First-principles data

At the rev-vdW-DF2 level, Ti-doped Ru(10-11) (one substitutional dopant, site 0.3 Å below the surface) shows a perpendicular height of titanium measured from the outermost atoms of the clean surface of -0.14 Å, an off-site displacement of Ti of 0.23 Å, a distance between Ti and the closest Ru atom of 2.54 Å, a net charge on titanium (Bader partitioning) of 1.22 e and a maximum host-atom displacement Δr_max of 0.07 Å.

According to rev-vdW-DF2, Ti in place of one Zr atom 1.1 Å below the Si-terminated ZrSi2(021) surface (axes c < a < b) has a perpendicular height of titanium measured from the outermost atoms of the clean surface of -1.24 Å, an off-site displacement of Ti of 0.15 Å, a distance between Ti and the closest Si atom of 2.63 Å, a net charge on titanium (Bader partitioning) of 1.18 e and a maximum host-atom displacement Δr_max of 0.14 Å.